Computed values

Q: What does rev-vdW-DF2 give for the bond scission of adsorbed RuO(C6H6) that gives Ru(C6H6)* and O* on ruthenium (10-11) (remark: close to its periodic image, so may depend on the cell's size)?
A: The Ru-O distance in the transition state (breaking bond) is 2.45 Å, the magnitude of the transition state's imaginary frequency (rigid slab) is 163 cm-1, the net Bader charge on the adsorbate in the transition state is -1.02 e and the zero-point correction to the forward barrier is -0.01 eV.